Simulation summary

1. step in which adsorbed CH2C(O)CHC(CH2)O and adsorbed O react to give adsorbed CH2C(O)CHC(CH)O and adsorbed OH on Ru(0001): harmonic transition-state theory on rev-vdW-DF2 (remark: this method missed its lab check on barriers) log10 of the site-normalized forward rate constant in s⁻¹ at unit coverages, 200 °C -6.3, log10 of the site-normalized forward rate constant in s⁻¹ at unit coverages, 300 °C -2.9, log10 of the site-normalized forward rate constant in s⁻¹ at unit coverages, 400 °C -0.4, log10 of the reverse rate constant in s⁻¹ at 300 °C, per site at unit coverages 6.1
2. the reaction MoO2Cl2* → MoO2Cl* + Cl* on Mo(110) precovered with 10.7 Si per nm², 1.12 nm² cell: harmonic transition-state theory on r2SCAN+rVV10//rev-vdW-DF2 (remark: the same calculation in rev-vdW-DF2 missed its lab check on clean surfaces' barriers; an adsorbed state may be short-lived; may be too fast, as any rise to the separated fragments isn't counted) log10 k_fwd (s⁻¹) at 200 °C 9.3, log10 k_fwd (s⁻¹) at 300 °C 9.9, log10 k_fwd (s⁻¹) at 400 °C 10.3